| formula | case | theory | remark | minimum Ti–N bond length [Å] | largest bond length d(Ti–N) [Å] | distance from Ti to the nearest O atom of the adsorbate [Å] | longest surface–adsorbate Ti–O bond [Å] |
|---|---|---|---|---|---|---|---|
| TiN(111), with a full layer of NH in the places of the next N | surface Ti atom (bonded to 3 N, and to 3 O of the adsorbate; 1.0 Å above the adsorbate-free surface's top heavy atom) beside intact adsorbed O3, coverage 1.08 per nm² | r2SCAN+rVV10 | an idealized termination; at best metastable, as a reacted form is lower; a bond of the surface opens | 1.94 | 2.04 | 1.95 | 2.01 |